Simulation summary

Interstitial Cu in alpha-quartz SiO2 [P3221] (charge +2, spin 1/2, about C1 symmetry, nucleus: O with 2 Si at 1.65 to 1.67 Å and 1 Cu at 2.26 Å, 2.26 Å from the atom with the most spin) was studied in r²SCAN on HSE06 geometries (remark: in a test radical the isotropic part was over 25% off the all-electron value), where its ¹⁷O A_iso equals -22.3 MHz and its ¹⁷O anisotropic HFCC A_aniso (A∥ = A_iso + 2A_aniso) equals -8.37 MHz.